First-principles data

Calculations on substitutional Be on the Ga site paired with substitutional Be on the Ga site in gallium mononitride (charge -1, spin 1/2, about Cs symmetry, nucleus: Ga with 4 N at 1.93 to 1.96 Å, 1.94 Å from the atom with the most spin, mean of 2 alike) with DD-PBE0 on HSE06 geometries yield a ⁶⁹Ga nuclear quadrupole coupling eQV_zz/h of 11.0 MHz and a local spin population from Voronoi analysis of -0.004 electrons. With DFT (PBEsol), we obtain for the band of the wag of CH2 bonded to C and N (mixed with the umbrella of CH3 bonded to C; 3 modes per cell) at the reacting site after the step N-H* + Hf(NEtMe)4 → N-Hf(NEtMe)3* + HNEtMe on Si(100)-(2×1), with one NH2 and one H on each dimer, and every NH2 on the same side of the row (1.2 nm² cell) (remark: the product may have lower forms) a harmonic vibrational frequency (intensity-weighted average) of 1319 cm-1. Calculations on substitutional F on the O site in bixbyite yttrium sesquioxide (net spin moment: 1 μB for charge 0, 0 μB for charge -1, metastable defect configuration for charge 0) with HISS + one-dimensional multiphonon theory with HSE06 coupling (remark: it has rearranged away from the named sites; such values missed their lab check badly, and real capture can be far faster) yield a direct nonradiative multiphonon electron capture cross section at T = 300 K, initial charge state 0 of 5.6e-14 cm². With HSE06 on r²SCAN geometries, we obtain for an In atom (bonded to 6 O; 3.44 Å from the defect) at an O vacancy holding one H (charge -1; as H on metal; the missing O was bonded to 1 In and 2 Ga; nearest metals In at 1.5 Å, Ga at 2.1 Å, Ga at 2.1 Å, In at 3.2 Å and Ga at 3.4 Å) in non-crystalline In-Ga oxide of metal composition In:Ga = 2:1 (remark: such values missed their lab check, which had only other elements; a learned potential made the glass; the structure isn't a minimum in HSE06; it may ionize in a larger cell; metals trap two of the electrons, and in HSE06 such forms are almost never as stable as charge +1) a C_Q(¹¹⁵In) of 220 MHz. With r2SCAN meta-GGA, we obtain for C on N's site with added H near the interface of Si3N4 on the polar faces of GaN (d = 6.0 Å into GaN, interface 2: N-polar GaN(000-1)/Si3N4) (remark: one site in one model; this method missed its lab check) a C–H separation at charge state 0 of 1.096 Å, a C-H stretch harmonic vibrational frequency in the 0 charge state of 2999 cm-1, an anharmonic C–H stretch-mode frequency at charge state 0 of 2866 cm-1, a harmonic C-D bond-stretching wavenumber, charge state q = 0 of 2202 cm-1 and an anharmonic C-D stretching frequency, charge state 0 of 2130 cm-1. With r2SCAN meta-GGA, we obtain for an In atom (bonded to 5 O; to 6 O without the defect; 2.52 Å from the defect) at an O vacancy (charge +2; the missing O was bonded to 4 In; nearest metals In at 2.5 Å, In at 2.5 Å, In at 2.5 Å, In at 2.7 Å and In at 3.5 Å) in In2O3 in the amorphous phase (remark: not checked against measurements; a learned potential made the glass; without the cell's charged background, about 0.2 eV higher per unit of positive charge; with the core hole its sign may differ) an In 1s binding energy shift in the initial-state approximation, relative to the In mean in the pristine film of 0.10 eV and an In 1s binding energy shift in the initial-state approximation, relative to the same atom without the defect of 0.34 eV. With HISS, we obtain for interstitial-type H defect near the boundary of non-crystalline HfO2 on non-crystalline In2O3 (z = 0.9 Å into a-In2O3 (z = 0 at interface 1), nearest bonded atoms 1 O at q = +1 and 2 In at q = -1) (remark: one site in one model; one charge is only metastable; its depth differs with its charge; the same calculation in HSE06 missed its lab check) an E_t − E_v (+1/-1), a-In2O3 of 4.28 eV. With PBE0-D3(BJ)//ωB97X-D3(BJ), we obtain for the gas-phase dissociative ionization e⁻ + Zr(NHMe)(NMe2)3 → Zr(NHMe)(NMe2)2 + NMe2⁺ (rearranged) + 2 e⁻ (remark: not checked against measurements) a thermodynamic threshold (T = 0 K) of 9.48 eV.